Simulation summary

Task: estimate the r²SCAN-D4//ωB97X-D3(BJ) result for the gas-phase dissociation Mo(CO)2(PMe3) → Mo(CO)(PMe3) + CO (remark: not checked against measurements).
Answer: D_0 2.83 eV

Task: estimate the B2GP-PLYP-D3(BJ)//ωB97X-D3(BJ) result for the gas-phase dissociation TiCl3(OEt) → TiCl2(OEt) + Cl (remark: not checked against measurements).
Answer: D_0 4.16 eV

Q: What does PBE0-D3(BJ)//ωB97X-D3(BJ) give for the gas-phase dissociation WCl5(NEtMe) → WCl4(NEtMe) + Cl (remark: not checked against measurements)?
A: The D_0 is 2.26 eV.

Task: estimate the B2GP-PLYP-D3(BJ)//ωB97X-D3(BJ) result for the reaction SiBrI<sub>2</sub>(g) → SiBrI(g) + I(g) (remark: not checked against measurements).
Answer: D_0 1.57 eV

Q: What does B2GP-PLYP-D3(BJ)//ωB97X-D3(BJ) give for the gas-phase dissociation ZrMeF3 → ZrF3 + CH3 (remark: not checked against measurements)?
A: The D_0 is 3.12 eV.

Task: estimate the CCSD(T)//ωB97X-D3(BJ) result for gas-phase TeH(NCO) fragmentation yielding TeH and NCO (remark: not checked against measurements).
Answer: D_0 2.43 eV

Task: estimate the B2GP-PLYP-D3(BJ)//ωB97X-D3(BJ) result for the gas-phase dissociation GaCl3(NHMe2) → GaCl3 + HNMe2 (remark: not checked against measurements).
Answer: D_0 1.69 eV

Q: What does B2GP-PLYP-D3(BJ)//ωB97X-D3(BJ) give for the gas-phase dissociation InMe2(NH3) → InMe(NH3) + CH3 (remark: not checked against measurements)?
A: The D_0 is 1.16 eV.

Task: estimate the ωB97M-V//ωB97X-D3(BJ) result for the gas-phase dissociation InCpCl2 → InCl2 + Cp (remark: not checked against measurements).
Answer: D_0 2.19 eV

Task: estimate the r²SCAN-D4//ωB97X-D3(BJ) result for the reaction MoOS(g) → MoS(g) + O(g) (remark: not checked against measurements).
Answer: D_0 6.43 eV

Q: What does ωB97M-V//ωB97X-D3(BJ) give for the gas-phase dissociation Si(CH2tBu)F3 → SiF3 + CH2tBu (remark: not checked against measurements)?
A: The D_0 is 4.32 eV.

Task: estimate the B2GP-PLYP-D3(BJ)//ωB97X-D3(BJ) result for gas-phase IrS homolysis to Ir and S (remark: not checked against measurements; includes a large, rough spin-orbit shift).
Answer: D_0 4.34 eV